DFT results

Calculations on an In atom (bonded to 5 O; 2.61 Å from the defect) at interstitial H (charge +1; as a hydroxyl; nearest metals In at 2.6 Å, In at 2.6 Å, In at 2.6 Å, In at 2.8 Å and In at 3.4 Å) in amorphous In-Zn oxide (In:Zn = 5:1) with HSE06 on r2SCAN geometries (remark: such values missed their lab check, which had only other elements; a learned potential made the glass) yield a ¹¹⁵In quadrupolar coupling constant C_Q of 180 MHz.
With r2SCAN with semicore states, we obtain for an In atom (bonded to 5 O at 2.07 to 2.16 Å) in indium zinc oxide (amorphous, 2 In per 1 Zn) (pristine structure from quench run 4) (remark: such values missed their lab check, which had only other elements; a learned potential made the glass) a ¹¹⁵In quadrupolar coupling constant C_Q of 221 MHz.